First-principles data

Q: What does RPBE//rev-vdW-DF2 give for the CH<sub>3</sub>N(CH<sub>2</sub>)NH<sub>2</sub> adsorbate on Mo(110) (remark: the same calculation in rev-vdW-DF2 missed its lab check)?
A: The formation energy (against CH4(g), NH3(g) and H2(g)) is 3.32 eV.

Q: What does HSE06 give for O_i in low-density a-InGaZnO<sub>4</sub> (ρ = 5.53 g/cm³) (at a site where it rests at charge 0 as a peroxide ion, with O bonded to Ga at 1.86 Å, and O bonded to Zn at 2.12 Å, Zn at 2.14 Å, In at 2.22 Å, Fermi level at the conduction band minimum, against ½O2) (remark: a learned potential made the glass; not checked against measurements, and a related check on crystals missed; one site in one model)?
A: The formation energy (charge 0) is 0.73 eV and the formation energy (charge -2) is -0.60 eV.

Q: What does optB88-vdW//rev-vdW-DF2 give for SiHCl adsorbed on Ru(0001) (remark: the same calculation in rev-vdW-DF2 missed its lab check; some starts fell apart, so it may be short-lived)?
A: The formation energy (against SiH4(g), HCl(g) and H2(g)) is -2.78 eV.

Task: estimate the r²SCAN+rVV10//rev-vdW-DF2 result for Rh(C2H4)2Cp adsorbed on Rh(111) precovered with 5.1 H per nm² (surface cell area 1.57 nm²) (remark: the same calculation in rev-vdW-DF2 missed its lab check on clean surfaces; the slab's lower magnetic state isn't used).
Answer: formation energy (against Rh(C2H4)2Cp(g)) -1.74 eV and change in adsorption energy from the clean surface (positive if weaker) 0.03 eV